Computed values

compound; space group; system; functional; remark; result
MoWSe3S; P3m1, no. 156; carriers: holes; PBEsol, with HSE06's band energies; -; "ρ_acoustic/ρ_total for holes, to the nearest 5% 40 %; hole DOS effective mass from the HSE06 band structure 0.79 m₀"
Ni4Co3LiSi14; R3, no. 146; -; DFT-PBEsol; -; ρ(300 K) for 8 nm × 8 nm wire 34.1 micro-ohm cm
Heusler SnAg2Li(1 1 0) slab; Fm-3m, no. 225; -; DFT-r2SCAN; -; surface formation energy 0.69 J/m²
NbZnMgLaN4; P31, no. 144; wavelength: 589; DFT-HSE06; -; "index of refraction at λ = 589 nm (HSE06) 2.55; double refraction at 589 nm calculated from HSE06 hybrid-functional bands 0.002"
AlGaSb2; P-4m2, no. 115; temperature: 300; r2SCAN+rVV10; -; "LTC in the direction of easiest heat flow at 300 K from the phonon Boltzmann equation at the r2SCAN level 43.50 W/m·K; mean κ_lat at 300 K with no phonon–isotope scattering (r2SCAN phonon BTE) 42.94 W/m·K; 4ph share of heat-carrying phonon scattering at T = 300 K in vdW-corrected r2SCAN 21 %; phonon mean free path at 50% cumulative lattice thermal conductivity at 300 K (BTE, r2SCAN) 1094.0 nm; r2SCAN phonon thermal conductivity in the a direction at 300 K from Boltzmann transport theory 43.50 W/m·K; phonon thermal conductivity along b at 300 K from r²SCAN Boltzmann transport calculations 43.50 W/m·K"
BiCu3La3Sb3; C2, no. 5; -; AMSET without the carriers' screening of phonons (r2SCAN's bands fitted to HSE06's, with spin-orbit coupling); -; "p-type carrier mobility at 900 K computed with AMSET 44 cm² V⁻¹ s⁻¹; AMSET power factor S²σ at optimal hole doping at 900 K 60.4 μW/(cm K²); thermoelectric power from AMSET for 10¹⁹ holes/cm³ at 900 K 5 μV K⁻¹; figure of merit zT at 900 K and optimal hole doping, using an assumed value of κl 1.63; hole mobility μh at 900 K along the second-highest-mobility axis (AMSET) 46 cm² V⁻¹ s⁻¹; Fröhlich scattering rate for holes in the pristine material at 900 K 45.9 per ps"
Ga4Co2Mn(1 1 2) slab; P4/mmm, no. 123; -; DFT-r2SCAN; -; work function φ 4.62 eV
HfO2; Pbca; window: 120 400; DFT-r2SCAN; with a line 94% as strong at 365 cm⁻¹; position of the strongest Raman peak between 120 and 400 cm⁻¹ 305 cm-1